We ran WC on rutile CrO2 (P42/mnm) and found that its density of states within about 0.2 eV of the Fermi level is 0.260 states/eV per atom, its spin polarisation near the Fermi level is 100 % and its largest spin moment on one atom is 2.001 μB. We ran LDA on monoclinic CoAu2Cu (#12) and found that its density of states within about 0.2 eV of the Fermi level is 1.089 states/eV per atom, its mean Fermi velocity is 2.589 10⁵ m/s, its spin polarisation near the Fermi level is -71.89 % and its largest spin moment on one atom is 1.617 μB. We ran PBEsol on hexagonal ZrRuN2 (#187) and found that its density of states within about 0.2 eV of the Fermi level is 0.732 states/eV per atom. We ran PBE on monoclinic BaHfGe2Cl (#9) and found that its density of states within about 0.2 eV of the Fermi level is 0.382 states/eV per atom.